Simulation summary

crystal; symmetry; case; functional; remark; result
a-In-Ga-O (cation ratio In:Ga = 2:1); -; "O atom (bonded to 1 In and 2 Ga; to 3 In and 1 Ga without the defect; 2.45 Å from the defect) at an O vacancy holding one H (charge -1; as H on metal; the missing O was bonded to 3 In and 1 Ga; nearest metals In at 1.7 Å, Ga at 2.2 Å, In at 2.2 Å, Ga at 2.5 Å and Ga at 3.5 Å)"; LAK on r2SCAN geometries; "such values missed their lab check; a learned potential made the glass; metals trap two of the electrons, and in HSE06 such forms are almost never as stable as charge +1"; ¹⁷O C_Q -5.58 MHz
vacant O site near the boundary between non-crystalline HfO₂ and non-crystalline InGa₃Zn₂O₈; -; 0.7 Å into the a-InGa₃Zn₂O₈ from interface 1; hybrid DFT (HSE06); "one site in one model; a metastable level; the glass itself may hold the carrier; includes a wider rearrangement of the stack; this method missed its lab check"; trap energy E_T − E_V for the +1/0 transition, with respect to the a-InGa₃Zn₂O₈ valence band 2.33 eV
amorphous SiO₂ surface with an OH density of 4.1 nm⁻²; -; etch step (*O)3Si(OH) + HF(g) → (*O)3SiF + H2O(g) (HF replacing OH, with a neighbouring group of the surface as the proton's relay), site with one Si atom initially bonded to four O atoms (1.60, 1.63, 1.64, 1.64 Å), 1.45 nm² surface cell; transition-state theory on RPBE//r2SCAN+rVV10; "r2SCAN+rVV10 missed its lab check on barriers; one patch of a glass that a learned potential made; one site of one small amorphous model; the surface is metastable, as it has a lower form"; "log10 of the rate in s⁻¹ at which a free site reacts over the barrier with the gas at 1 Torr, 25 °C -22.2; log10 of the rate in s⁻¹ at which a free site reacts over the barrier with the gas at 1 Torr, 250 °C -12.1; log10 of the rate in s⁻¹ at which a free site reacts over the barrier with the gas at 1 Torr, 600 °C -6.7; log10 of the surface reaction rate constant in s⁻¹ at 25 °C, from the adsorbed state -14.3"
beta-ZrF₄ (100); -; reaction Zr* + 4 F* + Si(CH3)3(OCH3)(g) → Zr vacancy + ZrF3(OCH3)(g) + SiF(CH3)3(g) at a top Zr atom (originally bonded to 6 F), periodic surface cell, 1.54 nm² in area; ωB97M-V//r2SCAN+rVV10; r2SCAN+rVV10 missed its lab check on which materials etch; energy change of the overall reaction per etched atom 3.33 eV
Ca/Zr co-substituted wurtzite AlN with cation-site fractions of 8.33% Ca and 8.33% Zr; -; no applied stress, one SQS realization with cell contents Al₄₀Ca₄Zr₄N₄₈; r2SCAN+rVV10; -; "effective coordination number of Al 3.9; mean bond distance of Al to its bonded neighbours 1.901 Å; effective coordination number of Ca 4.0; mean bond distance of Ca to its bonded neighbours 2.251 Å; effective coordination number of Zr 4.1; mean bond distance of Zr to its bonded neighbours 2.069 Å"
the gas-phase reaction Te(OtBu)2 + NH3 → Te(NH2)(OtBu) + tBuOH; -; -; transition-state theory on r2SCAN-D4//PBE0-D3(BJ); "not checked against measurements; the barrier from the reactants' complex may be much higher"; "decadic logarithm of the rate per molecule (s⁻¹) at T = 200 °C with 100 Pa of the co-reactant -6.3; decadic logarithm of the rate per molecule (s⁻¹) at T = 300 °C with 100 Pa of the co-reactant -4.8; decadic logarithm of the rate per molecule (s⁻¹) at T = 400 °C with 100 Pa of the co-reactant -3.7"
a-In-Zn-O (cation ratio In:Zn = 2:1); -; "O atom (bonded to 1 In and 3 Zn; 3.55 Å from the defect) at interstitial H (charge +1; as a hydroxyl; nearest metals Zn at 2.4 Å, In at 2.7 Å, In at 2.7 Å, Zn at 2.8 Å and In at 2.9 Å)"; HSE06 on r2SCAN geometries; "such values missed their lab check; a learned potential made the glass; includes a lasting rearrangement of the glass"; ¹⁷O C_Q 2.06 MHz
CH₃CH₂C(O)CHCHCHCH* + O* → CH₃CHC(O)CHCHCHCH* + OH* on Rh(111); -; -; r2SCAN+rVV10//rev-vdW-DF2; "not checked against measurements; the slab's lower magnetic state isn't used"; energy of reaction with all species adsorbed separately -0.29 eV
amorphous In-Ga-Zn oxide (In:Ga:Zn = 2:1:2); -; O atom (bonded to 2 In, 1 Ga and 1 Zn at 1.88 to 2.37 Å), defect-free, quenched sample 4; LAK on r2SCAN geometries; "such values missed their lab check; a learned potential made the glass"; ¹⁷O C_Q 2.25 MHz
Ru self-adatom on Ru(0001) with 25 at.% In in the outermost layer; -; -; DFT (PBEsol); the added element's arrangement is assumed; "minimum adatom–Ru distance at the TS of the lowest-barrier hop 2.19 Å; height above the topmost atom of the clean surface at the saddle point of the lowest-barrier hop 1.29 Å; QTAIM (Bader) charge at the saddle point of the lowest-barrier hop -0.13 e; magnitude of the Hirshfeld atomic spin population N↑ − N↓ of the adatom at the easiest hop's saddle point 0.00 μ_B"
clean (110)-oriented GaAs surface; -; "C atom (bonded to O and 2 C; one of 2 alike) of intact adsorbed acetylacetone (enol), adsorption density 0.74 nm⁻²"; r2SCAN on r2SCAN+rVV10 geometries; -; C Bader charge (ground state) 0.54 e
ZrO₂:Al (Pca2₁, Al on 6.25% of cation sites, 1.56% of O sites vacant for charge balance), dopants filling adjacent (010) cation planes in turn; -; fully relaxed Zr₃₀Al₂O₆₃ supercell; DFT (PBEsol); not checked against measurements; "a 5.252 Å; unit-cell edge b 5.040 Å; c-axis length 5.072 Å"
a-InGaZnO₄ at a low density of 4.75 g/cm³; -; "Ga atom (bonded to 4 O; 3.51 Å from the defect) at an O vacancy (charge 0; the missing O was bonded to 2 Ga and 1 Zn; nearest metals Zn at 1.3 Å, Ga at 1.6 Å, Ga at 1.7 Å, Ga at 3.5 Å and In at 3.8 Å)"; DFT (r2SCAN); "such values missed their lab check; a learned potential made the glass; the sign means little, as η is near 1"; "C_Q (e²qQ/h) of ⁷¹Ga 11.6 MHz; EFG tensor asymmetry 0.99"
F–Sc pair (neutral atoms, isolated); -; lowest electronic state found, head-on collision, vs. center-of-mass energy; scalar-relativistic MP2; not checked against measurements; "r_min(E = 1000 eV) 0.3761 Å; r_min(E = 3000 eV) 0.2308 Å"
aqueous-phase reaction of Ga(OH)₂(NHGa(OH)₂(H₂O))(H₂O) with HCl to give Ga(OH)₂(NH₂)(H₂O) and GaCl(OH)₂(H₂O); -; non-ionized species at 1 mol·L⁻¹ in pure water, solvent not modeled explicitly; ωB97M-V/SMD//B3LYP-D4; checked against only a few measurements; "change in Gibbs energy on reaction at 25 °C -77.1 kJ/mol; electronic energy of reaction -63.1 kJ/mol"
amorphous In-Ga-Zn-O (In:Ga:Zn = 2:3:1); -; "Ga atom (bonded to 4 O; 3.35 Å from the defect) at interstitial H (charge +1; as a hydroxyl; nearest metals Ga at 2.6 Å, Zn at 2.6 Å, Ga at 2.6 Å, Ga at 2.9 Å and Ga at 3.3 Å)"; DFT (r2SCAN); "not checked against measurements; a learned potential made the glass; without the cell's charged background, about 0.2 eV higher per unit of positive charge; with the core hole its sign may differ"; "initial-state gallium 1s core-electron binding energy minus its mean value in the film without defects 0.06 eV; Ga 1s BE shift (initial state only, same atom, defective minus pristine) 0.24 eV"
amorphous In-Ga-Zn oxide (In:Ga:Zn = 4:2:3); -; "In atom (with a share of the trapped electrons; neighbours O at 2.11, 2.13, 2.14, 2.22 and 2.39 Å; nearest metal In at 2.99 Å; 2.27 Å from the defect) at an O vacancy (charge 0; the missing O was bonded to 3 In and 1 Zn; nearest metals In at 1.9 Å, In at 2.2 Å, Zn at 2.3 Å, In at 2.3 Å and Zn at 3.2 Å)"; HSE06 on r2SCAN geometries; "such values missed their lab check, which had only other elements; a learned potential made the glass; it may ionize in a larger cell; the sign means little, as η is near 1"; "C_Q(¹¹⁵In) 106 MHz; EFG tensor asymmetry 0.84"
formation of Mo(OH)Cl₄ from MoOCl₃ and HCl via gas-phase addition; -; -; ωB97X-D3(BJ); -; "change in entropy from reactants to products at 298 K and 1 bar -149.2 J/(mol K); ΔZPVE from reactants to products 12.6 kJ/mol"
gallium nitride (GaN); -; substitutional Li on the Ga site (Li_Ga), q = -2, without phonon-carrier scattering, orientational average; r2SCAN + T-matrix and Boltzmann transport; "this method missed its lab check on dopants that give free carriers; the defect's scattering is probably a little low"; "defect concentration n_d that lowers κ_L by 10% at 300 K 8.8e+18 per cm³; defect concentration n_d that lowers κ_L by 50% at 300 K 1.3e+20 per cm³"
isolated Fe atom on unsupported graphene with a divacancy whose rim has 4 C sites occupied by O; -; -; HSE06+rVV10 on r2SCAN+rVV10 geometries; "not checked against measurements; a lower path may be missing; a trap on the path costs more to leave; assumes that the spin changes freely"; out-of-plane migration barrier through the layer from the landing site 1.61 eV
wurtzite Al0.75Sc0.25N with La on 8.33% of the cation sites; -; (0001) film at 0% biaxial strain, one quasi-random Al32Sc12La4N48 cell; DFT (r2SCAN); not checked against measurements; "static dielectric constant perpendicular to c at fixed strain 10.85; c-axis static dielectric constant, strain-clamped 14.78"
3R-molybdenum disulfide; -; substitutional Ni on the Mo site (Ni_Mo), best-case growth conditions for incorporation, μ_Ni = -0.71 eV and μ_Mo = -2.27 eV with the elemental standard states as zero; r2SCAN+rVV10 with HSE06 band edges; "an unsure finite-size correction; not checked against measurements"; "defect formation energy ΔH_D,q (q = -3, E_F = E_V) 6.50 eV; defect formation energy ΔH_D,q (q = -4, E_F = E_V) 8.41 eV"
bare TiN(100); -; "reaction Mo(NtBu)2(NMe2)2 → Mo(NtBu)2(NMe2)* + NMe2* (Mo(NtBu)2(NMe2)2 = bis(tert-butylimido)bis(dimethylamido)molybdenum) at a full inhibitor layer of acetylacetone (enol) (bound by Hacac → C5H7O2* + ½ H2; 3.4 per nm²), 1.78 nm² cell, gas at 10 Pa"; transition-state theory on rev-vdW-DF2//r2SCAN+rVV10; "not checked against measurements; from a constrained structure, not a true saddle; its electronic state is in doubt; with estimated vibrations"; "Arrhenius activation energy E_a with the adsorbed state as initial state, T = 250 °C 4.30 eV; log10 of the first-order rate constant for reaction of the adsorbed species, in s⁻¹, at 250 °C -32.9"
Al3Lu; Pm-3m; -; DFT (r2SCAN); not checked against measurements; "Schottky defect formation energy per formula unit, non-interacting defects 5.25 eV; formation energy of a well-separated antisite pair 3.98 eV; Al Frenkel pair formation energy for well-separated defects 3.33 eV; Lu Frenkel pair formation energy for well-separated defects 5.12 eV"
shorted metal-ferroelectric-metal structure of Pca2_1 Hf₀.₅Zr₀.₅O₂(001) with Ti-terminated TiN(111) as top and bottom electrodes; -; 8 cation planes thick, ordered alloy, rock-salt TiN strained to fit the film, abrupt single-domain model, polarization counted from cubic fluorite, with 1/2 F added for each outermost cation at its top interface; r2SCAN+rVV10; "not checked against measurements; sensitive to spin; such voltages were far off in lab checks, mostly with the wrong sign"; internal bias voltage at zero displacement field (top minus bottom electron barrier height) -0.09 V
heavily B-doped 4H-SiC (P6_3mc) with 2.08% substitution on the C sublattice (1.0×10²¹ cm⁻³); -; ordered array of neutral impurities on quasi-cubic (k) sites, 4 nearest-neighbor Si, pure host's r2SCAN lattice, local symmetry 3m, spin-orbit coupling neglected; DFT (r2SCAN); "not checked against measurements; another form is close in energy, and other methods may prefer it"; "doping-induced energy shift of the bottom level of the split CB edge manifold 0.026 eV; spectral weight of the lowest sublevel of the split CBM 62 %; change in energy on doping of the second-lowest level arising from the conduction band edge splitting 0.116 eV; unfolded spectral weight of the second-lowest component of the split conduction band minimum 23 %; doping-induced shift of the third-lowest sublevel of the split conduction band edge 0.212 eV; spectral weight of the third-lowest level into which the conduction band edge splits 13 %"
a Si dangling bond (backed by three Si) near the interface of HfO2/SiO2 on Si(001); -; 0.7 Å into the Si from interface 4, the lower (001) face of Si against SiO2; hybrid DFT (HSE06); "one site in one model; this method failed its lab check"; "energy level above the valence band of silicon for a vertical change of charge state from 0 to -1 1.09 eV; lattice relaxation energy following the vertical 0 → -1 transition 0.31 eV; energy level above the valence band of silicon for a vertical change of charge state from -1 to 0 0.36 eV; lattice relaxation energy following the vertical -1 → 0 transition 0.42 eV; configuration coordinate displacement ΔQ for the 0/-1 transition 2.9 amu^½ Å"
SiOCN glass (H atomic fraction 11%, model stoichiometry Si₄₀O₄₀N₁₈C₁₀H₁₄); -; reaction Si-O + NH3 → Si-NH2 + H-O of one molecule with one Si-O bond, for one representative 1.64 Å Si–O bond, attacked Si coordinated by 4 O, leaving O by 2 Si, Si–O–Si angle 114°; r2SCAN+rVV10; "barely checked against measurements; the glass is a bond-switching model; probably about 0.2 eV too low, to judge by coupled cluster on molecules; the search may have missed a lower form"; "relative TS energy ΔE_TS (w.r.t. the gas-phase reactant and guest-free glass) 1.87 eV; activation energy relative to the molecule's lowest-energy state next to the bond 2.24 eV"
MeNHNH2 adsorbed on bare Cu(111); -; coverage 1.14 per nm², intact; rev-vdW-DF2; the same calculation in r2SCAN+rVV10 missed its lab check; adsorption energy (negative if bound) -0.92 eV
gaseous TaI2; -; -; PBE0-D3(BJ); a ground state's spin is unsure; "dipole moment μ 0.00 D; highest occupied molecular orbital (HOMO) energy -5.99 eV; theoretical frontier orbital energy gap 3.08 eV; vibrational zero-point energy 2.6 kJ/mol; standard absolute molar entropy, 298 K 338 J/(mol K); harmonic vibrational frequency of the most intense IR band 230 cm⁻¹"
gas-phase dissociation AcOnBu⁺ (rearranged) → nBu⁺ (rearranged) + OAc; -; parent molecule: butyl acetate; ωB97M-V//ωB97X-D3(BJ); not checked against measurements; dissociation energy at 0 K 1.91 eV
isolated slab with 6 metal-atom layers built from bulk ferroelectric Pca21 HfO₂ in the (001) orientation; -; P along c, adsorption of 1 NH₂⁻ on the P+ surface and 1 H⁺ on the P− surface per 26 Å²; one-shot HSE06 on r2SCAN+rVV10 orbitals and geometries; "this method missed its lab check; sensitive to the arrangement of H; the k-mesh can miss a band edge"; "bulk-based ionization potential (IP) of the positive polar face 6.33 eV; bulk-based ionization potential (IP) of the negative polar face 7.62 eV"